{"compound": "CsF4", "space_group": "P21/c", "method": "DFT-r2SCAN", "first-neighbor distance r(F–F) [Å]": 1.47, "shortest Cs–F bond length [Å]": 2.94}
{"compound": "Ba2Ag3Ge", "space_group": "Pmm2, no. 25", "method": "DFT-r2SCAN", "shortest Ag–Ge bond length [Å]": 2.60, "first-neighbor distance r(Ag–Ag) [Å]": 2.80, "shortest Ba–Ag bond length [Å]": 3.41, "shortest Ba–Ge bond length [Å]": 3.42}
{"compound": "CrMn2AlC", "space_group": "P4/mmm, no. 123", "method": "DFT-r2SCAN", "shortest Cr–C bond length [Å]": 1.93, "shortest Mn–C bond length [Å]": 1.97, "shortest Mn–Al bond length [Å]": 2.76}
{"compound": "Y6CSe3S2", "space_group": "C2/m, no. 12", "method": "DFT-r2SCAN", "shortest Y–C bond length [Å]": 2.52, "shortest Y–S bond length [Å]": 2.75, "shortest Y–Se bond length [Å]": 2.87}
{"compound": "TlAg2Np3S8", "space_group": "R3m, no. 160", "method": "r2SCAN+rVV10", "shortest Ag–S bond length [Å]": 2.52, "shortest Np–S bond length [Å]": 2.68, "shortest Tl–S bond length [Å]": 2.71}
{"compound": "Rb3Sb2OCl10", "space_group": "I4/mmm, no. 139", "method": "r2SCAN+rVV10", "shortest Sb–O bond length [Å]": 1.93, "shortest Sb–Cl bond length [Å]": 2.47, "shortest Rb–Cl bond length [Å]": 3.33}
{"compound": "C5H5BrClN", "space_group": "Pca21", "method": "r2SCAN+rVV10", "shortest H–N bond length [Å]": 1.07, "shortest C–H bond length [Å]": 1.08, "shortest C–N bond length [Å]": 1.34, "shortest C–Br bond length [Å]": 1.88, "shortest H–Cl bond length [Å]": 1.92}
{"compound": "Zr4RhAl", "space_group": "I422", "method": "DFT-r2SCAN", "shortest Rh–Al bond length [Å]": 2.66, "shortest Zr–Rh bond length [Å]": 2.87}
{"compound": "Bi2ScO6", "space_group": "P321, no. 150", "method": "DFT-r2SCAN", "shortest Bi–O bond length [Å]": 2.09, "shortest Sc–O bond length [Å]": 2.09}
{"compound": "Ca3Bi2 (calcium bismuthide)", "space_group": "P-3m1, no. 164", "method": "r2SCAN+rVV10", "shortest Ca–Bi bond length [Å]": 3.13}
{"compound": "TlBi2O4Br", "space_group": "P4/mmm, no. 123", "method": "DFT-r2SCAN", "shortest Bi–O bond length [Å]": 2.23, "shortest Tl–O bond length [Å]": 2.39, "shortest Bi–Br bond length [Å]": 3.49}
{"compound": "TiTa2W5", "space_group": "I4/mmm, no. 139", "method": "DFT-r2SCAN", "shortest Ta–W bond length [Å]": 2.77, "shortest Ti–W bond length [Å]": 2.77, "first-neighbor distance r(W–W) [Å]": 2.77}
{"compound": "K3Tm(PO4)2", "space_group": "P21/m", "method": "DFT-r2SCAN", "shortest P–O bond length [Å]": 1.53, "shortest Tm–O bond length [Å]": 2.21, "shortest K–O bond length [Å]": 2.58}
{"compound": "CePo2", "space_group": "P4/nmm, no. 129", "method": "r2SCAN+rVV10", "first-neighbor distance r(Po–Po) [Å]": 3.29, "shortest Ce–Po bond length [Å]": 3.37}
{"compound": "Sr2PdAu4Ge3", "space_group": "P-4m2, no. 115", "method": "DFT-r2SCAN", "shortest Au–Ge bond length [Å]": 2.50, "shortest Pd–Au bond length [Å]": 2.69, "shortest Sr–Au bond length [Å]": 3.36}
{"compound": "YPd2Ga2", "space_group": "I4/mmm, no. 139", "method": "DFT-r2SCAN", "shortest Pd–Ga bond length [Å]": 2.50, "shortest Y–Pd bond length [Å]": 3.20}